First-principles data

Q: What does HSE06-D3(BJ)//r²SCAN+rVV10 give for the etch step (*Ge)2(*GeH)Ge(OH) + HBr(g) → (*Ge)2GeBr(OH) + *GeH2 (HBr breaking the Ge-Ge dimer bond) on (2×1)-reconstructed Ge(100) surface with one OH/H pair on every dimer and all OH on the same side of the row (at the Ge initially bonded to O at 1.80 Å and to Ge at 2.44, 2.45 and 2.51 Å, breaking its 2.51 Å bond, 1.28 nm² cell) (remark: its k-points omit Γ, so the gap may be too wide)?
A: The computed pre-reaction bandgap of the thin slab with surface states is 1.77 eV, the highest occupied level of the slab relative to the vacuum level before reaction is -5.32 eV, the lowest unoccupied orbital energy of the initial slab on the absolute vacuum scale is -3.55 eV, the computed transition-state bandgap of the thin slab with surface states is 1.70 eV and the computed thin-slab energy gap with the products still on the surface, taking surface states into account is 1.85 eV.

Task: estimate the HSE06-D3(BJ)//r²SCAN+rVV10 result for the etch step (*O)SiF3 + HF(g) + HF(g) → *OH + HF(g) + SiF4(g) (HF breaking the last Si-O back bond, with a second HF as the proton's relay; once the site has reacted with 2 HF) on α-cristobalite SiO2(101) surface with 4.9 NH2 groups per nm² (lateral cell size: 1.63 nm²) (remark: the surface is metastable, as it has a lower form).
Answer: computed pre-reaction bandgap of the thin slab with surface states 6.13 eV, highest occupied level of the slab relative to the vacuum level before reaction -6.97 eV, lowest unoccupied orbital energy of the initial slab on the absolute vacuum scale -0.83 eV, computed E_g (thin slab with surface states, after the step, any gaseous product desorbed) 5.79 eV, top of the slab's occupied states relative to vacuum at the end of the step, with any evolved gas removed -6.48 eV and E_LUMO − E_vac of the slab (after the step, any gaseous product desorbed) -0.69 eV